Calculated properties

[PBEsol] SnSiO₄ (space group P-42₁m, tetragonal): length of lattice vector a = 4.473 angstrom, lattice parameter c = 5.941 angstrom, density = 5.889 g cm⁻³, average nearest-neighbour interatomic distance = 1.835 angstrom, min. internuclear distance = 1.796 angstrom
[PBEsol] Sn₂S₃Se (space group Ima2, orthorhombic), point defect P_Se, 1 in 4: length of lattice vector a = 7.432 angstrom, unit-cell parameter b = 10.53 angstrom, lattice parameter c = 7.270 angstrom, average bond length at the dopant site (3 nearest neighbors) = 2.604 angstrom, relative change in mean atomic volume = -1.054 %